DFT results

crystal	space group	system	theory	remark	isotropic ⁹¹Zr HFCC [MHz]
monoclinic ZrO2	P21/c, no. 14	Ge-for-Zr substitution neighboring a Si-for-Zr substitution, charge -1, spin 1/2, about C1 symmetry, nucleus: Zr with 7 O at 2.05 to 2.27 Å, 3.64 Å from the atom with the most spin	PBEsol on HSE06 geometries	this charge is never the stable one; the isotropic part is numerically unsure by about 3 MHz; the isotropic part lacks core polarization	-4.64
ordered Hf0.5Zr0.5O2	Pc, no. 7	Co-for-Hf substitution, polar orthorhombic phase, Hf and Zr in alternate (001) planes, charge 0, spin 5/2, about C1 symmetry, nucleus: Zr with 7 O at 2.05 to 2.29 Å, 3.65 Å from the atom with the most spin	PBEsol on HSE06 geometries	hardly checked against measurements for such a metal; a lower, rearranged state exists; the isotropic part is numerically unsure by about 3 MHz; the isotropic part lacks core polarization	-2.45